DFT results

Calculations on Y7Pd2Zn in P4/mbm with r2SCAN meta-GGA yield a bulk modulus −V(∂P/∂V) of 56.7 GPa.
Calculations on Ag$_{2}$CdSiTe$_{2}$Se$_{2}$ in C2, monoclinic with r2SCAN+rVV10 yield a bulk modulus −V(∂P/∂V) of 44.5 GPa.
With r2SCAN meta-GGA, we obtain for fassinaite (Pb$_{2}$(CO$_{3}$)(S$_{2}$O$_{3}$)) a bulk modulus −V(∂P/∂V) of 56.1 GPa.
Calculations on Cu$_{3}$O$_{2}$(SeO$_{4}$) in Cmc2$_{1}$, orthorhombic with r2SCAN meta-GGA yield a bulk modulus −V(∂P/∂V) of 61.9 GPa.